NbWS2Se2 in Cm, sheet, 2 layers | optB88-vdW | average DOS within approximately ±0.2 eV of the Fermi level: 0.553 states/eV per atom